Computed values

According to r²SCAN, Ag2EuSrS2F2 in P4mm, No. 99 has a product of resistivity and electron mean free path along the least favourable axis of 366 ×10⁻¹⁶ Ω m² and a spin polarization of the current of 9 %.

At the r²SCAN level, AgPt(PO4)2 in P-1 shows an average Bader charge of Ag of 0.95 e, an average Bader charge of Pt of 1.92 e, an average Bader charge of P of 3.86 e and an average Bader charge of O of -1.32 e.

At the r2SCAN+rVV10 level, Y3Te2S in P-3m1, No. 164 shows a C_abs/V of a small sphere in water (400–700 nm) of 31 μm²/μm³ and a C_abs/V of a small sphere in water (700–1350 nm) of 11 μm²/μm³.

According to r²SCAN, half-Heusler PtMgSb has a spectral position of the reflectivity minimum of 540 nm and a reflectivity at the bottom of the spectral dip of 14 %.

According to r²SCAN, Sn2PtOsNb2 in I-42d, No. 122 has a m_e* (DOS) of 0.69 m_e, a 300 K effective density of conduction-band states N_C of 1.4e+19 per cm³, an energy offset of the second conduction band from the first of 0.00 eV, an effective mass of holes of 0.96 m_e, a m_h* (DOS) of 2.8 m_e and a N_v at 300 K of 1.2e+20 per cm³.

At the r2SCAN shifted to the HSE06 gap level, KCu2H3P2O8F2 in C2/m shows a n (E ∥ c, λ = 589 nm) of 1.56, an index of refraction for b-polarized light (589 nm) of 1.60 and a refractive index along a* (λ = 589 nm) of 1.63.

At the r²SCAN level, AlMg3Ca4 in P4/mmm, No. 123 shows a spectral position of the reflectivity minimum of 410 nm and a reflectivity at the bottom of the spectral dip of 55 %.

According to r2SCAN+U, Zn2NiSeO6 in C2/c has a N_v at 300 K of 1e+20 per cm³, a spacing between the uppermost valence band and the next one of like spin of 0.00 eV and an absolute VBM↑–VBM↓ separation of 0.57 eV.

According to r2SCAN+rVV10 shifted to the HSE06 gap, Y2LiNaCl8 in Cmmm, No. 65 has a direct-transition absorption onset at α = 1 × 10⁴ cm⁻¹ of 6.16 eV, a theoretical onset–gap separation (E_onset − E_gap) of 0.89 eV, a direct-transition absorption onset at α = 10 × 10⁴ cm⁻¹ of 6.48 eV, an α at 589 nm (direct transitions only) of 0.00 per μm and a limiting efficiency of a 0.5-micrometre-thick solar cell based on the direct absorption spectrum of 0.0 %.

According to r²SCAN, Pr3Si6N11 in P4bm, No. 100 has a per-atom electron population of the occupied Pr(5d) states of 1.4, a VBM-referenced center of mass of the occupied Pr 5d partial DOS of -2.69 eV, a per-atom electron population of the occupied Si(3p) states of 1.1, a VBM-referenced center of mass of the occupied Si 3p partial DOS of -4.98 eV, a per-atom electron population of the occupied N(2p) states of 4.4 and a VBM-referenced center of mass of the occupied N 2p partial DOS of -3.16 eV.

At the r²SCAN level, Ca3Pd3In in Cmcm shows a real part of the relative permittivity at 633 nm of -7.0 and an imaginary part of the dielectric function at 633 nm of 7.2.

According to r²SCAN, InPd2Mg3 in P4/mmm, No. 123 has an atomic volume of 17.9 Å^3/atom.

At the r2SCAN shifted to the HSE06 gap level, Cd2KRb3H8 in P-3m1, No. 164 shows a long-wavelength index of refraction of 1.70, a high-frequency dielectric constant of 2.89, a real refractive index (589 nm) of 1.74, a long-wavelength refractive-index anisotropy of 0.010, a birefringence at 589 nm of 0.011 and an Abbe's number of 22.

According to r²SCAN, Mg2Au3Ga in P-3m1 has an unscreened plasma energy of the conduction electrons of 6.92 eV, a lowest of the three principal unscreened plasma energies of 6.35 eV, a plasmonic quality factor −ε_1/ε_2 at 633 nm of 1.0, a solar absorptance of an opaque sample of 19 %, a daylight transmittance of a 10 nm film of 17 % and a hyperbolic bandwidth of 0.00 eV.

According to r²SCAN, GaAu4Ba in C2/m, No. 12 has an atomic volume of 22.5 Å^3/atom.

At the r²SCAN level, Fe2La2Ge2C in C2/m, No. 12 shows a maximum spin moment within an atomic sphere of 2.06 μB.